First-principles data

(100)-oriented MoNb3CN2 surface [Immm], 6.5 Å thick film / WC / average DOS within approximately ±0.2 eV of the Fermi level 0.541 states/eV per atom
Zn2Ag2Au3 [C2/m] / GGA-PBEsol / average DOS within approximately ±0.2 eV of the Fermi level 0.261 states/eV per atom / G_VRH 30.67 GPa / E_VRH 85.64 GPa / Voigt-Reuss-Hill Poisson ratio ν_VRH 0.396 / aggregate compressional wave velocity VP 3.587 km/s / aggregate shear-wave velocity VS 1.488 km/s
(111)-oriented L12 Rh3Ti surface, 11.0 Å thick film / optB88-vdW / average DOS within approximately ±0.2 eV of the Fermi level 1.023 states/eV per atom
Sc5Pt4Sn [P4/mmm], (101) surface, 12.8 Å film / MGGAC (remark: doubtful) / average DOS within approximately ±0.2 eV of the Fermi level 0.596 states/eV per atom